Calculations on Al3P2As (C2/m) (Immm order) with HSE06 yield an electronic density of states near the Fermi level (within about 0.4 eV) of 0.241 states/eV per atom.